Calculated properties

With GW (G0W0 from r2SCAN), we obtain for Bi3SbSe2Te4 (Pm, no. 6) (-2% biaxial strain in the (010) plane) a theoretical bandgap energy of 0.4 eV.
With optB88-vdW, we obtain for BiLaO6Sn2 (R-3, no. 148) (+1.5% uniaxial strain along [11-20], other dimensions held) a theoretical bandgap energy of 1.1 eV.
With rev-vdW-DF2, we obtain for Pt5SSe4Te5 (P3m1, no. 156) (+0.5% biaxial strain in the (0001) plane) a theoretical bandgap energy of 0.0 eV.
With r²SCAN, we obtain for Au3Hf5 (P4/mmm, no. 123) (+3% shear strain between [110] and [001]) a theoretical bandgap energy of 0.0 eV.